Calculated properties

Crystal; Space group; Theory; Result
cesium silver iodide Cs2AgI3; Pnma; r2SCAN+rVV10; "hydrogenic donor ionization energy E_D 215.31 meV; hydrogenic donor radius 6.7 Å; ε_static (point-charge screening) 5.4"
rhodium iridium copper boride RhIrCu2B2; Cc; DFT (r2SCAN); "density 10.68 g/cm^3; energy relative to competing phases 25 meV/atom; atomization energy per atom 5.68 eV/atom; total density of states (TDOS) at E_F 0.20 per eV per atom"
Si5O4Se6; C2221; hybrid DFT (HSE06); calculated band gap 3.48 eV
magnesium rhodium copper antimonide Mg2RhCuSb2; P-4m2; DFT (r2SCAN); E_f -0.47 eV/atom